First-principles data

non-crystalline InGaZnO4, O atom (neighbours Ga at 1.84 Å (which has 4 O), Ga at 1.89 Å (3 O), Zn at 1.92 Å (5 O); 2.82 Å from the defect) at an O vacancy (charge +1; the missing O was bonded to 1 In and 3 Ga; nearest metals Ga at 2.0 Å, Ga at 2.3 Å, Ga at 2.4 Å, In at 2.5 Å and Ga at 3.7 Å) | r2SCAN (remark: a learned potential made the glass; it may ionize in a larger cell; this form is never the stable one in HSE06) | spin-up minus spin-down s-electron count in the atomic PAW sphere: 0.007 electrons | α minus β p-electron population in the atom's PAW sphere: 0.036 electrons